Calculated properties

Formula	System	Method	Remark	Arrhenius activation energy for molecular desorption (250 °C) [eV]	log10 of the molecular desorption rate constant in s⁻¹ at 150 °C	log10 of the molecular desorption rate constant in s⁻¹ at 250 °C	log10 of the molecular desorption rate constant in s⁻¹ at 350 °C	log10 of the molecular desorption rate constant in s⁻¹ at 450 °C
dried a-SiO2 with strained, exposed Si sites and 1.4 free OH/nm²	(cyclopentadienyl)tris(dimethylamido)hafnium adsorbed, 1.45 nm² of surface per supercell	transition-state theory on rev-vdW-DF2//r²SCAN+rVV10	not checked against measurements; one patch of a glass that a learned potential made; the adsorbed molecule has a nearly broken bond; the slab has a lower form	3.00	-12.5	-5.7	-1.0	2.3